{"compound": "L12 Pt₃Ag", "space_group": "No. 221", "system": "substitutional Y on the Ag site, site fraction 1/8", "method": "r2SCAN", "density of states within about 0.4 eV of the Fermi level [states/eV per atom]": 0.825}
{"compound": "Rb2AgCl7", "space_group": "C2/m", "system": "(010) surface, 6.9 Å film", "method": "HSE06", "computed band gap [eV]": 1.96}
{"compound": "Ba₂LiAg₃In₂Ge₂", "space_group": "No. 25", "method": "r2SCAN", "density [g/cm³]": 6.519, "mean distance to the nearest neighbour [Å]": 2.875, "lattice constant a [Å]": 4.711, "lattice constant b [Å]": 4.733, "lattice constant c [Å]": 11.20, "mean distance from In to its 4 nearest neighbours [Å]": 2.807}
{"compound": "BaSrCd₂Hg₂", "space_group": "No. 44", "method": "HSE06", "density of states within about 0.4 eV of the Fermi level [states/eV per atom]": 0.600}
{"compound": "(110)-oriented Nb₂CN surface", "space_group": "No. 36", "system": "12.4-Å-thick slab", "method": "MS-B86bl", "work function [eV]": 2.67}
{"compound": "(101)-oriented Sm₂BiO₂ surface", "space_group": "No. 139", "system": "11.3-Å-thick slab", "method": "PBEsol", "net magnetic moment [μB/atom]": 2.07}
{"compound": "Si7Ge2Sn5", "space_group": "P1", "system": "neutral Sn vacancy (site 1 of 5), 42-atom cell, from the pure elements", "method": "HSE06", "remark": "doubtful: it includes the strain energy of another functional's geometry", "formation energy [eV]": 2.38}
{"compound": "(10-10)-oriented LaPd₂Ga surface", "space_group": "No. 194", "system": "7.6-Å-thick slab", "method": "r2SCAN", "mean distance to the nearest neighbour [Å]": 2.663, "distance between the film's outermost nuclei [Å]": 6.138, "shortest distance between two atoms [Å]": 2.554}